Computed values

HSE06 on r2SCAN geometries gives an O atom (bonded to 1 In, 1 Ga and 2 Zn; to 1 In, 1 Ga and 1 Zn without the defect; 3.64 Å from the defect) at an O vacancy (charge 0; the missing O was bonded to 2 In, 1 Ga and 1 Zn; nearest metals Zn at 1.7 Å, In at 2.1 Å, In at 2.1 Å, Ga at 2.5 Å and In at 3.3 Å) in amorphous oxide with a metal composition of In:Ga:Zn = 1:2:1 (remark: such values missed their lab check; a learned potential made the glass) an oxygen-17 quadrupolar coupling C_Q of 1.99 MHz.

r2SCAN predicts that an O atom (bonded to 1 In and 2 Ga; 3.40 Å from the defect) at interstitial H (charge -1; as H on metal; nearest metals Ga at 1.7 Å, Zn at 1.8 Å, Ga at 2.7 Å, Ga at 3.1 Å and In at 3.2 Å) in amorphous oxide with a metal composition of In:Ga:Zn = 2:3:1 (remark: such values missed their lab check; a learned potential made the glass; usually not the lowest form at this charge) has an oxygen-17 quadrupolar coupling C_Q of 5.88 MHz and an asymmetry parameter of the nuclear quadrupole interaction of 0.45.

r2SCAN predicts that an O atom (bonded to 3 Ga at 1.86 to 2.11 Å) in amorphous Ga-Zn oxide (Ga:Zn = 1:5) (defect-free, quenched sample 6) (remark: such values missed their lab check; a learned potential made the glass) has an oxygen-17 quadrupolar coupling C_Q of 3.91 MHz and an asymmetry parameter of the nuclear quadrupole interaction of 0.72.

HSE06 on r2SCAN geometries predicts that an O atom (bonded to 3 In and 1 Ga; to 3 In without the defect; 3.62 Å from the defect) at interstitial H (charge +1; as a hydroxyl; nearest metals Ga at 2.3 Å, Ga at 2.6 Å, In at 2.7 Å, Zn at 3.2 Å and In at 3.2 Å) in amorphous In-Ga-Zn oxide (In:Ga:Zn = 4:1:1) (remark: such values missed their lab check; a learned potential made the glass) has an oxygen-17 quadrupolar coupling C_Q of -1.61 MHz.